Computed values

1. YSi2(001) [I4_1/amd]/RuSe2(100) [Pa-3] Schottky contact: r2SCAN+rVV10 with HSE06 band edges (remark: this method failed a lab check: a barrier's change between two metals on one substrate) electron barrier height -0.109 eV, hole barrier height 1.34 eV
2. Sr2Nb2O7(010) [Cmc2_1]/SnO2(100) [P4_2/mnm] heterostructure: r2SCAN+rVV10 with HSE06 band edges Ev(film) - Ev(substrate) 0.470 eV, Ec(film) - Ec(substrate) 1.67 eV